First-principles data

a-InGaZnO4, O vacancy holding two H (charge +1; as one H on metal and a hydroxyl; the missing O was bonded to 1 In and 2 Ga; nearest metals Ga at 2.0 Å, Ga at 2.2 Å, In at 2.3 Å, Zn at 2.9 Å and Zn at 3.0 Å) by r²SCAN (remark: not checked against measurements; a learned potential made the glass; it may ionize in a larger cell; this form is never the stable one in HSE06) -> standard deviation of the whole ESR pattern from In, Ga and H hyperfine splittings 598.2 mT, standard deviation of the whole ESR pattern from In, Ga and H hyperfine splittings (without the nucleus that adds most) 49.5 mT, participation ratio of the spin (as a share of a cell of about 170 atoms) 0.044